1. amorphous SiO2 with 4.1 OH per nm², (2,4-dimethylpentadienyl)(ethylcyclopentadienyl)ruthenium adsorbed on a full inhibitor layer of butylphosphonic acid (bound by BuPO3H2 + OH* → PC4H10O3* + H2O; 3.4 per nm²), 1.45 nm² cell: transition-state theory on rev-vdW-DF2//r2SCAN+rVV10 (remark: not checked against measurements; one patch of a glass that a learned potential made; the slab has a lower form; with estimated vibrations) log10 of the rate constant of molecular desorption in s⁻¹ (150 °C) 11.7
2. bare Ru(0001), MoO2Cl2 adsorbed on a full inhibitor layer of 3-hexyne (bound by hexyne → C6H9* + ½ H2; 3.2 per nm²), less one molecule per cell,, 1.57 nm² cell: transition-state theory on optB88-vdW//r2SCAN+rVV10 (remark: not checked against measurements; with estimated vibrations) log10 of the rate constant of molecular desorption in s⁻¹ (250 °C) 11.7, log10 of the rate constant of molecular desorption in s⁻¹ (400 °C) 12.8
3. dimerized Si(100)-(2×1) surface saturated with one H atom per dimer atom, Mo(CO)6 adsorbed, 1.18 nm² surface unit cell: transition-state theory on ωB97M-V//r2SCAN+rVV10 (remark: not checked against measurements) log10 of the rate constant of molecular desorption in s⁻¹ (150 °C) 11.9, log10 of the rate constant of molecular desorption in s⁻¹ (250 °C) 12.8
4. amorphous Si3N4 with 4.3 NH2 and 4.3 NH per nm², (cyclopentadienyl)trimethoxohafnium adsorbed, 1.16 nm² cell: transition-state theory on rev-vdW-DF2//r2SCAN+rVV10 (remark: not checked against measurements; one patch of a glass that a learned potential made; the slab has a lower form) log10 of the rate constant of molecular desorption in s⁻¹ (150 °C) 11.9
5. clean W(110), tetrakis(dimethylamido)hafnium adsorbed on a full inhibitor layer of acetylacetone (enol) (bound by Hacac → C5H7O2* + ½ H2; 2.7 per nm²), 1.48 nm² surface unit cell: transition-state theory on rev-vdW-DF2//r2SCAN+rVV10 (remark: not checked against measurements; with estimated vibrations) log10 of the rate constant of molecular desorption in s⁻¹ (150 °C) 12.8
6. clean Cu(111), H2 adsorbed on a full inhibitor layer of methanethiol (bound by MeSH → CH3S* + ½ H2; 6.1 per nm²), 1.48 nm² surface unit cell: transition-state theory on r2SCAN+rVV10 (remark: this method missed its lab check on layers' densities and losses) log10 of the rate constant of molecular desorption in s⁻¹ (350 °C) 13.0, log10 of the rate constant of molecular desorption in s⁻¹ (450 °C) 12.9
7. amorphous HfO2 with 6.7 OH per nm², inhibitor layer of trimethylamine (bound by NMe3 → NMe3*), 1.19 nm² cell, 0.8 molecules per nm²: transition-state theory on HSE06-D3(BJ)//r2SCAN+rVV10 (remark: r2SCAN+rVV10 missed its lab check on layers' densities and losses; one patch of a glass that a learned potential made; this layer may not form) log10 of the rate constant of molecular desorption in s⁻¹ (150 °C) 4.3, log10 of the rate constant of molecular desorption in s⁻¹ (250 °C) 6.8, log10 of the rate constant of molecular desorption in s⁻¹ (350 °C) 8.5, log10 of the rate constant of molecular desorption in s⁻¹ (450 °C) 9.6
8. bare TiN(100) surface, tricarbonyl(2,3-dimethylbutadiene)ruthenium adsorbed on a full inhibitor layer of aniline (bound by aniline → C6H6N* + ½ H2; 4.5 per nm²), 1.78 nm² surface unit cell: transition-state theory on optB88-vdW//r2SCAN+rVV10 (remark: not checked against measurements; its electronic state is in doubt; with estimated vibrations) log10 of the rate constant of molecular desorption in s⁻¹ (150 °C) 12.9
9. Cu₂O(100) with 5.6 bridging OH/nm² (model of native copper oxide), H2 adsorbed on a full inhibitor layer of 3-hexyne (bound by hexyne + H* → C6H11*; 2.8 per nm²), 1.43 nm² surface unit cell: transition-state theory on optB88-vdW//r2SCAN+rVV10 (remark: r2SCAN+rVV10 missed its lab check on layers' densities and losses) log10 of the rate constant of molecular desorption in s⁻¹ (350 °C) 13.0, log10 of the rate constant of molecular desorption in s⁻¹ (450 °C) 13.0
10. hydroxylated ZrO₂(-111) in the monoclinic phase, with 4.5 bridging OH/nm², tricarbonyl(trimethylenemethane)ruthenium adsorbed on a full inhibitor layer of 3-hexyne (bound by hexyne + H* → C6H11*; 3.0 per nm²), 1.33 nm² surface unit cell: transition-state theory on ωB97M-V//r2SCAN+rVV10 (remark: not checked against measurements; with estimated vibrations) log10 of the rate constant of molecular desorption in s⁻¹ (150 °C) 12.7
11. bare Co(0001), HfCl4 adsorbed on a full inhibitor layer of butanethiol (bound by BuSH → C4H9S* + ½ H2; 6.1 per nm²), less one molecule per cell,, 1.47 nm² cell: transition-state theory on optB88-vdW//r2SCAN+rVV10 (remark: not checked against measurements; with estimated vibrations) log10 of the rate constant of molecular desorption in s⁻¹ (150 °C) 10.8, log10 of the rate constant of molecular desorption in s⁻¹ (250 °C) 11.9, log10 of the rate constant of molecular desorption in s⁻¹ (350 °C) 12.6
12. a-Al₂O₃ slab with 7.2 surface OH per nm², H2 adsorbed on a full inhibitor layer of methanesulfonic acid (bound by MeSO3H + OH* → CH3SO3* + H2O; 3.6 per nm²), 1.11 nm² surface unit cell: transition-state theory on rev-vdW-DF2//r2SCAN+rVV10 (remark: r2SCAN+rVV10 missed its lab check on layers' densities and losses; one patch of a glass that a learned potential made; the reference surface relaxed to a lower form; the slab has a lower form) log10 of the rate constant of molecular desorption in s⁻¹ (250 °C) 12.9, log10 of the rate constant of molecular desorption in s⁻¹ (350 °C) 12.9, log10 of the rate constant of molecular desorption in s⁻¹ (450 °C) 12.9